transition-state theory on r2SCAN+rVV10 run on otherwise H-covered 4H-SiC(000-1), reaction C2H2(g) → C2H2* (addition to dangling bonds; one C atom bonds to the bare site) at a bare C atom, a neighbouring C bears H, 0.98 nm² cell (remark: this method missed its lab check on barriers) finished: log10 of the rate of crossing the barrier in s⁻¹ (from the gas at 1 Torr, per free site, 1100 °C) = 3.8, log10 of the rate of crossing the barrier in s⁻¹ (from the gas at 1 Torr, per free site, 1350 °C) = 3.9, log10 of the rate of crossing the barrier in s⁻¹ (from the gas at 1 Torr, per free site, 1600 °C) = 4.0
transition-state theory on r2SCAN+rVV10 run on clean Si0.5Ge0.5(001)-2×1, strained to the lattice of Si (−2.0%), reaction PH3(g) → PH2* + H* (dissociative adsorption) at the two atoms of one dimer (bare Ge and bare Ge), 2.36 nm² cell (remark: this method missed its lab check on barriers; one random arrangement of the alloy) finished: log10 of the rate of crossing the barrier in s⁻¹ (from the gas at 1 Torr, per free site, 400 °C) = 3.1, log10 of the rate of crossing the barrier in s⁻¹ (from the gas at 1 Torr, per free site, 600 °C) = 2.9, log10 of the rate of crossing the barrier in s⁻¹ (from the gas at 1 Torr, per free site, 800 °C) = 2.9, log10 of the rate of crossing the barrier in s⁻¹ (from the gas at 1 Torr, per free site, 1000 °C) = 2.9